crystal & space group & system & theory & remark & result \\
\hline
RhPd$_3$Te$_6$ & R3 & Fe dopant on a Pd site ($\mathrm{Fe_{Pd}}$) (site 2 of 3), 1 of 12 replaced & r2SCAN & doubtful & density of states within about 0.4 eV of the Fermi level 0.482 states/eV per atom \\
Ti$_3$Ir$_2$Sn$_3$ & P$\bar{6}$2m & - & LDA & - & density of states within about 0.4 eV of the Fermi level 0.751 states/eV per atom \\
La$_4$GeAs$_2$ & I$\bar{4}$2d & - & r²SCAN+SOC & - & density of states within about 0.4 eV of the Fermi level 0.805 states/eV per atom \\
TaNbInC & P$\bar{6}$m2 & neutral Ta self-interstitial ($\mathrm{Ta_{i}}$), supercell of 32 atoms & r2SCAN & - & density of states within about 0.4 eV of the Fermi level 0.399 states/eV per atom \\
La2ScPd4Si3 & C222 & - & PBEsol & - & density of states within about 0.4 eV of the Fermi level 0.646 states/eV per atom \\
CaPtGe & P31m & Sn dopant on a Ge site ($\mathrm{Sn_{Ge}}$), 1 of 9 replaced & r²SCAN+SOC & - & density of states within about 0.4 eV of the Fermi level 0.405 states/eV per atom \\
Y$_2$NO & R$\bar{3}$m & - & HSEsol & - & density of states within about 0.4 eV of the Fermi level 0.210 states/eV per atom \\
TiTaV$_2$O$_6$ & R3 & - & mTASK & doubtful & density of states within about 0.4 eV of the Fermi level 0.071 states/eV per atom; spin polarisation near the Fermi level -82.71 %; largest spin moment on one atom 2.652 μB \\
YCo$_4$Ni$_8$ & C2/m & neutral Ni vacancy defect ($\mathrm{Vac_{Ni}}$) (14-fold site), supercell of 26 atoms & r2SCAN & - & density of states within about 0.4 eV of the Fermi level 0.956 states/eV per atom; spin polarisation near the Fermi level -66.11 %; net spin moment of the cell 23.61 μB; largest spin moment on one atom 1.942 μB \\
ordered PbSi$_{1.5}$Ge$_{2.5}$ & Imm2 & - & HSE06 & - & density of states within about 0.4 eV of the Fermi level 0.065 states/eV per atom \\
1T-titanium(IV) selenide & - & Sc dopant on a Ti site ($\mathrm{Sc_{Ti}}$), 1 of 9 replaced & N12 & - & density of states within about 0.4 eV of the Fermi level 0.303 states/eV per atom \\
InMnTiS$_3$ & Cmcm & - & r2SCAN & not the ground state; doubtful & density of states within about 0.4 eV of the Fermi level 0.341 states/eV per atom; spin polarisation near the Fermi level -70.20 %; largest spin moment on one atom 3.979 μB \\
AuCu$_6$Sn$_5$ & Pm & neutral Sn-on-Cu antisite ($\mathrm{Sn_{Cu}}$) (next to 1 Au, 2 Cu and 5 Sn), supercell of 24 atoms & r2SCAN & - & density of states within about 0.4 eV of the Fermi level 0.322 states/eV per atom \\
La$_2$NbIr$_4$Ge$_3$ & P$\bar{4}$m2 & neutral Ge vacancy defect ($\mathrm{Vac_{Ge}}$) (4-fold site), supercell of 30 atoms & PBEsol & - & density of states within about 0.4 eV of the Fermi level 0.617 states/eV per atom \\
In$_4$NPAs$_2$ & P$\bar{4}$2m & - & mTASK & - & density of states within about 0.4 eV of the Fermi level 0.080 states/eV per atom \\
Ba$_3$Ga$_2$Si$_2$ & C2/m & Al dopant on a Si site ($\mathrm{Al_{Si}}$), 1 of 10 replaced & PBEsol & doubtful: it relaxed to a cell whose proportions differ from the given one's by over 8% & density of states within about 0.4 eV of the Fermi level 0.554 states/eV per atom \\
MnCo2As2 & P-3m1 & - & r2SCAN & - & density of states within about 0.4 eV of the Fermi level 0.686 states/eV per atom; spin polarisation near the Fermi level -12.87 %; largest spin moment on one atom 3.933 μB \\
BaPt$_3$As & C2/c & Au dopant on a Pt site ($\mathrm{Au_{Pt}}$) (9-fold site), 1 of 18 replaced & BEEF-vdW & - & density of states within about 0.4 eV of the Fermi level 0.486 states/eV per atom \\
Pt (platinum) & Fm$\bar{3}$m & substitutional Mg impurity ($\mathrm{Mg_{Pt}}$), 1 of 27 replaced & HSE06 & - & density of states within about 0.4 eV of the Fermi level 1.057 states/eV per atom \\
IrNi7 & Fm-3m & Ru substituting for Ir, 1 in 4 & SOGGA & - & density of states within about 0.4 eV of the Fermi level 1.612 states/eV per atom; spin polarisation near the Fermi level -42.28 %; largest spin moment on one atom 0.816 μB \\
Au$_8$Ag$_3$Ga$_2$ & Cmmm & - & r²SCAN+SOC & - & density of states within about 0.4 eV of the Fermi level 0.302 states/eV per atom \\
Hf$_4$Zr$_3$N$_8$ & C2/m & Sc dopant on a Zr site ($\mathrm{Sc_{Zr}}$) (site 2 of 2), 1 of 6 replaced & r2SCAN & - & density of states within about 0.4 eV of the Fermi level 0.191 states/eV per atom \\
NpOSe & P4/nmm & Cl dopant on a Se site ($\mathrm{Cl_{Se}}$), 1 of 8 replaced & r2SCAN & doubtful & density of states within about 0.4 eV of the Fermi level 0.371 states/eV per atom; spin polarisation near the Fermi level 97.47 % \\
hexagonal tungsten monocarbide & P$\bar{6}$m2 & - & MN12-L & - & density of states within about 0.4 eV of the Fermi level 0.123 states/eV per atom \\
VNi$_3$Se$_4$ & P$\bar{4}$3m & - & LDA & - & density of states within about 0.4 eV of the Fermi level 0.857 states/eV per atom \\
ordered Ge$_{1.75}$Si$_{0.25}$C & P3m1 & neutral Ge-on-C antisite ($\mathrm{Ge_{C}}$) (site 1 of 4), supercell of 36 atoms & GFN1-xTB (tight binding) & - & density of states within about 0.4 eV of the Fermi level 0.177 states/eV per atom \\
Ni$_2$AuSn$_2$ & P3m1 & neutral Au vacancy defect ($\mathrm{Vac_{Au}}$), supercell of 30 atoms & HSEsol & - & density of states within about 0.4 eV of the Fermi level 0.313 states/eV per atom \\
Ta$_4$NiAl & P4/mcc & neutral He in an interstitial position ($\mathrm{He_{i}}$), supercell of 24 atoms & OFR2 & - & density of states within about 0.4 eV of the Fermi level 0.709 states/eV per atom \\
AuCu$_2$Zn & P4/mmm & - & MS-B86bl & - & density of states within about 0.4 eV of the Fermi level 0.306 states/eV per atom \\
Y6As5S & C2/m & neutral Y vacancy (site 1 of 2), 36-atom cell & HISS & - & density of states within about 0.4 eV of the Fermi level 0.052 states/eV per atom \\
Mn$_3$Fe$_6$PdNi$_2$ & P4mm & Ge dopant on a Ni site ($\mathrm{Ge_{Ni}}$) (next to 8 Fe and 4 Mn), 1 of 8 replaced & r2SCAN & - & density of states within about 0.4 eV of the Fermi level 0.601 states/eV per atom; spin polarisation near the Fermi level -49.11 %; largest spin moment on one atom 3.610 μB \\
B2 NiAl & Pm-3m & Re substituting for Ni, 1 in 16 & HSE06 & - & density of states within about 0.4 eV of the Fermi level 0.327 states/eV per atom \\